Simulation summary

At the LC-ωPBE-D3(BJ)/SMD//B3LYP-D4 level, the aqueous reaction SiF₂NH(SiH₂NH)₃ (ring cluster model of silicon nitride) + HF₂⁻ with Si–N cleavage at SiF₂-NH (3 further explicit waters, etchant at 1 mol/L, associative path) (remark: this method missed its lab check) shows a Gibbs energy of the third transition state relative to the separated reactants (Si-O forms, 25 °C) of 29.7 kJ/mol, a Gibbs energy of the fourth intermediate relative to the separated reactants (adduct, 25 °C) of 9.8 kJ/mol, a Gibbs energy of the fourth transition state relative to the separated reactants (Si-N breaks and H transfer, 25 °C) of 25.5 kJ/mol and a Gibbs energy of the product complex relative to the separated reactants (25 °C) of -55.8 kJ/mol.
At the PBE0-D3(BJ)/SMD//B3LYP-D4 level, Zr–N bond scission in Zr(OH)₃-NHZr(OH)₃ (oxidized Zr nitride surface cluster) by aqueous H₂O₂ with retention of the O–O bond (3 further explicit waters, etchant at 1 mol/L, a path on which the metal first binds the new group) (remark: this method missed its lab check; in ωB97M-V/SMD it lies below a neighboring minimum, so is no barrier from that side; includes the metal's uptake of water; the metal may hold too few waters; forms with a further bridge, which can be much lower, were left out) shows a Gibbs energy of the third transition state relative to the separated reactants (H transfer, 25 °C) of -142.3 kJ/mol.
At the r²SCAN-D4/SMD//B3LYP-D4 level, hydrolytic cleavage of the silicon–oxygen bond of the SiO₂ model compound SiF₃-OSiH₃ by H₃O⁺ in aqueous acid (1 further explicit water, etchant at 1 mol/L, associative path) (remark: this method missed its lab check; in ωB97M-V/SMD it lies below a neighboring minimum, so is no barrier from that side; with so few waters the separated reactants lie too high, so the etchant seems too reactive) shows a Gibbs energy of the third transition state relative to the separated reactants (Si-O breaks, 25 °C) of 81.3 kJ/mol.
According to r²SCAN-D4/SMD//B3LYP-D4, the aqueous cleavage of the Si-O bond of Si(OSiH3)2(OH)-OH (a cluster model of SiO2) by HF2⁻ with NH4⁺ (3 further explicit waters, etchant at 1 mol/L, its parts already together, associative path) (remark: this method missed its lab check) has a Gibbs energy of the third transition state relative to the separated reactants (Si-O breaks, 25 °C) of 30.5 kJ/mol and a Gibbs energy of the product complex relative to the separated reactants (25 °C) of 8.4 kJ/mol.
At the LC-ωPBE-D3(BJ)/SMD//B3LYP-D4 level, the aqueous cleavage of the Ge-O bond of Ge(OH)-OGeOH (a cluster model of GeO) by HF with H3O⁺ (3 further explicit waters, etchant at 1 mol/L, its parts already together, associative path) (remark: this method missed its lab check; in ωB97M-V/SMD it lies below a neighboring minimum, so is no barrier from that side) shows a Gibbs energy of the third transition state relative to the separated reactants (H transfer, 25 °C) of -39.2 kJ/mol.
According to ωB97M-V/SMD//B3LYP-D4, the Si-Si bond-breaking attack of HF₂⁻(aq) on the Si(SiH₃)F₂-SiH₃ cluster model of silicon (6 further explicit waters, etchant at 1 mol/L, associative path) (remark: this method missed its lab check; no saddle was found, so a constrained structure stands in for it) has a Gibbs energy of the third transition state relative to the separated reactants (Si-Si breaks, 25 °C) of 41.1 kJ/mol.
At the ωB97M-V/C-PCM//B3LYP-D4 level, Si-H bond scission in SiF₃-H by HF₂⁻ with NH₄⁺ in water (3 further explicit waters, etchant at 1 mol/L, its parts already together, associative path) (remark: this method missed its lab check; in ωB97M-V/SMD it lies below a neighboring minimum, so is no barrier from that side) shows a Gibbs energy of the third transition state relative to the separated reactants (Si-O breaks and H transfer, 25 °C) of 0.1 kJ/mol.
According to LC-ωPBE-D3(BJ)/SMD//B3LYP-D4, the HF₂⁻-induced splitting of the Si–N bond of the water-solvated silicon nitride cluster Si(NHSiH₃)(OH)₂-NHSiH₃ (3 further explicit waters, etchant at 1 mol/L, associative path) (remark: this method missed its lab check) has a Gibbs energy of the third transition state relative to the separated reactants (Si-N breaks, 25 °C) of 16.9 kJ/mol.
According to PBE0-D3(BJ)/SMD//B3LYP-D4, HF-mediated Si–O bond scission in the SiO₂ model cluster Si(OH)₂F-OSiH₃ in water (4 further explicit waters, etchant at 1 mol/L, associative path) (remark: this method missed its lab check; in ωB97M-V/SMD it lies below a neighboring minimum, so is no barrier from that side) has a Gibbs energy of the third transition state relative to the separated reactants (Si-O breaks, 25 °C) of 40.8 kJ/mol.
According to PBE0-D3(BJ)/SMD//B3LYP-D4, the aqueous cleavage of the Si-As bond of SiH2(OH)-AsH2 (a cluster model of arsenic-doped silicon) by HF with H3O⁺ (3 further explicit waters, etchant at 1 mol/L, its parts already together, associative path) (remark: this method missed its lab check; in ωB97M-V/SMD it lies below a neighboring minimum, so is no barrier from that side) has a Gibbs energy of the third transition state relative to the separated reactants (H transfer, 25 °C) of 29.5 kJ/mol.
At the r²SCAN-D4/SMD//B3LYP-D4 level, the OH⁻-induced splitting of the Si–N bond of the water-solvated silicon nitride cluster Si(OH)₃-NHSiH₃ (4 further explicit waters, etchant at 1 mol/L, associative path) (remark: this method missed its lab check; in ωB97M-V/SMD it lies below a neighboring minimum, so is no barrier from that side) shows a Gibbs energy of the third transition state relative to the separated reactants (Si-N breaks and H transfer, 25 °C) of 19.1 kJ/mol.
According to ωB97M-V/SMD//B3LYP-D4, the aqueous cleavage of the B-O bond of BF2-OSi(OH)3 (a cluster model of borosilicate glass) by two HF (3 further explicit waters, etchant at 1 mol/L, its parts already together, associative path) (remark: this method missed its lab check; no saddle was found, so a constrained structure stands in for it) has a Gibbs energy of the third transition state relative to the separated reactants (B-O breaks, 25 °C) of 40.7 kJ/mol.
According to ωB97M-V/SMD//B3LYP-D4, Si–N bond cleavage in Si(NH₂)F₂-NHSiH₃ (a silicon nitride cluster model) by OH⁻ with N(CH₃)₄⁺ in aqueous solution (3 further explicit waters, etchant at 1 mol/L, its parts already together, associative path) (remark: this method missed its lab check; in ωB97M-V/SMD it lies below a neighboring minimum, so is no barrier from that side) has a Gibbs energy of the third transition state relative to the separated reactants (Si-N breaks and H transfer, 25 °C) of 2.0 kJ/mol.